Computed values

* CuMg6CoO8 (space group P4/mmm): r2SCAN+U bulk modulus B 175 GPa
* W7Mo (space group Im-3m): r2SCAN bulk modulus B 314 GPa
* RuDySi (space group Pnma): r2SCAN bulk modulus B 141 GPa
* TiVSe3 (space group R-3): r2SCAN bulk modulus B 73 GPa